First-principles data

Within HSE06, O on P's site next to Si on Ga's site in zinc-blende GaP (F-43m) (charge -1, spin 1/2, about C1 symmetry, nucleus: Ga with 3 P at 2.42 to 2.57 Å and 1 Ga at 2.81 Å, with the most spin) (remark: this charge is never the stable one; the isotropic part lacks core polarization) is found to have a principal ⁶⁹Ga hyperfine value (smallest in size) of 2460 MHz, a principal ⁶⁹Ga hyperfine value (middle in size) of 2472 MHz and a principal ⁶⁹Ga hyperfine value (largest in size) of 2514 MHz.
InAlP$_{2}$:C (space group P-4m2) with C substituting 1.56% of P, [C_P] = 3.4×10²⁰ cm⁻³ (atomically ordered alloy, neutral dopants on a regular lattice, r2SCAN cell of the dopant-free crystal) was studied in r2SCAN (remark: the same calculation in HSE06 missed its lab check), where its change from spin-orbit coupling in the optical effective mass (undoped host with as many holes in rigid bands) equals 3 %.
Al(CH3CH(CH2)CH3)3 adsorbed on Al/Ni-terminated NiAl(110) precovered with 1.8 dmap per nm² (1.64 nm² cell, dmap: 1-dimethylamino-2-propoxide) was studied in RPBE//rev-vdW-DF2 (remark: the same calculation in rev-vdW-DF2 missed its lab check on clean surfaces; an adsorbed state may be short-lived; the clean surface was searched harder than the layer; it binds differently on the clean surface), where its change in adsorption energy from the clean surface (positive if weaker) equals -0.03 eV.
GaN(10$\bar{1}$0) with one NH$_{2}$ on each top Ga and one H on each top N, after 2.0 NH$_{2}$ per nm² are replaced by Cl (surface unit cell of 0.99 nm²) was studied in r2SCAN+rVV10 (remark: from a provisional projection), where its mean ICOHP of the intact back bonds to N before the modification (surface Ga bonded to 1 Cl of the added atoms) equals -5.46 eV and its mean ICOHP of the intact back bonds to N after the modification (surface Ga bonded to 1 Cl of the added atoms) equals -5.73 eV.
Within rev-vdW-DF2, an ordered monolayer of the amine C8H19N (R-NH2 → RNH2*, R = octyl) on hexagonal La$_{2}$O$_{3}$, clean (0001) surface (molecules packed at 3.74 per nm², 2 to a cell) (remark: this kind of calculation missed its lab check; such changes were mostly too negative) is found to have a change in work function on coating (the step in the vacuum level, with no band bending) of -1.15 eV.
Within PBEsol, the band of the O-H stretch of weakly hydrogen-bonded OH bonded to Si (the higher in wavenumber of 2 such; one mode per cell) at the reacting site before the step In-O-H* + HfCl4 → In-O-HfCl3* + HCl (earlier: InMe3 binds at O-H and loses Me as CH4, then H2O replaces the grafted group's Me with OH, releasing CH4 (twice)) on α-cristobalite SiO$_{2}$(101) surface with 4.9 single silanol groups per nm² (1.6 nm² supercell) (remark: not checked against measurements) is found to have an infrared intensity (per cell, field normal to the surface) of 2.0 km/mol.
Within r2SCAN, nickel interstitial in amorphous GeS$_{2}$ (total charge +1, E$_{F}$ halfway between the band edges, sample mean over cells with the metal at each cell's lowest-energy site) (remark: not checked against measurements; a learned potential made the glass; the guest binds to a flaw of the glass in some cells; charge or spin leaves the guest in some cells) is found to have a solution energy (against bulk Ni) of 0.37 eV and a solution energy (against a free Ni atom) of -4.22 eV.
Within HSE06, P-vacancy defect near the interface of a pseudomorphically strained In$_{0.5}$Ga$_{0.5}$As epilayer on InP(001) (interface 1, 5.2 Å into InP, 4×In coordination) (remark: one site in one model; one charge is only metastable; this method missed its lab check) is found to have a transition level above valence band of InP (+3/+1) of 0.22 eV, a transition level below conduction band of InP (+3/+1) of 1.10 eV, a transition level above valence band of In0.5Ga0.5As (+2/+1) of -0.44 eV, a transition level below conduction band of In0.5Ga0.5As (+2/+1) of 0.95 eV, a transition level above valence band of InP (+2/+1) of 0.03 eV and a transition level below conduction band of InP (+2/+1) of 1.30 eV.